Computed values

PtIBrCl (space group C2) by r2SCAN => calculated band gap 0.7 eV
KRhS2 (space group C2/m) by rVV10 => calculated band gap 1.0 eV
Sr2Zr3O8 (space group C2/m) by AM05 => calculated band gap 3.9 eV
Zr2Pt2GeSi (space group R3m) by HSE06 => calculated band gap 1.7 eV
Ca4S3 (11-20) surface (space group R-3m), 9.9 Å film by HSEsol => calculated band gap 0.0 eV
CoSeBr (space group C2/m), two-dimensional crystal, 3 layers by HISS => calculated band gap 2.3 eV
Mg2CdHg2Te5 (space group C222) by r2SCAN => calculated band gap 1.0 eV
TiCrAs (space group P-62m) by HSE06 => calculated band gap 0.0 eV